{"formula": "the reaction CH3CH2OH* → CH3CHOH* + H* on Ru(0001) precovered with 1.9 chd per nm²", "case": "1.59 nm² cell, chd: 1,3-cyclohexadiene", "xc": "RPBE//rev-vdW-DF2", "remark": "any barrier to entering the layer is left out", "transition-state energy referenced to the vapour-phase reactant [eV]": 1.19}